Simulation summary

Calculations on SrAlGe (P63/mmc) with DFT (r2SCAN) yield a magnetic moment of 0.00 μB/atom.
Calculations on Ca2ZnP2 (Ibam) with DFT (r2SCAN) yield a formation energy from the elements of -1.12 eV/atom.
Calculations on Tl2PtHfS4 (I4/mcm) with DFT (PBE) yield an average volume per atom of 25.7 Å3/atom.
With DFT (r2SCAN), we obtain for RbTl3Br4 (Pm-3m) a mass density of 5.53 g/cm^3, a formation energy ΔEcp relative to the most competing phases of 3 meV/atom and a cohesive energy (E_coh) of 2.77 eV/atom.
With DFT (r2SCAN), we obtain for Nb2HTe4 (R3m) a largest atom-resolved magnetic moment of 0.66 μ_B, a magnetisation μ0M of 0.07 T, an absolute spin polarisation at the Fermi level of 3 % and an energy by which FM order is favored over the best competing order of 0.0 meV per magnetic atom.
Calculations on PdP2 (I-42d) with DFT (r2SCAN) yield a magnetic moment of 0.00 μB/atom.
With r2SCAN+D4, we obtain for molybdenum dibromide dioxide (MoO2Br2) (Cc) a lowest optical phonon frequency of 49 cm^-1, a highest optical phonon frequency for q → 0 including the nonanalytic term of 944 cm^-1 and a total hyperbolic bandwidth of 228 cm^-1.
With hybrid DFT (HSE06), we obtain for thorium oxyselenide (ThOSe) (P4/nmm) a magnetic moment of 0.00 μB/atom.
Calculations on Zr3Po3Cl14 (P2) with HSE06+D3 yield a calculated bandgap energy of 1.73 eV.
With DFT (PBEsol), we obtain for ScMgPt2 (Fm-3m) an average volume per atom of 16.4 Å3/atom.
With DFT (PBEsol), we obtain for NbO2(ClO2) (P21) a high-frequency dielectric constant of 5.00, a wavenumber of the lowest optical phonon at the Γ point of 43 cm^-1, a highest optical phonon frequency for q → 0 including the nonanalytic term of 913 cm^-1, a total hyperbolic bandwidth of 650 cm^-1 and an ω_min of the polar optical modes of 43 cm^-1.
Calculations on LiMo2S4 (I4122) with DFT (r2SCAN) (remark: the magnetic order is undecided) yield a largest atom-resolved magnetic moment of 1.45 μ_B, a magnetisation μ0M of 0.00 T and an absolute spin polarisation at the Fermi level of 0.0 %.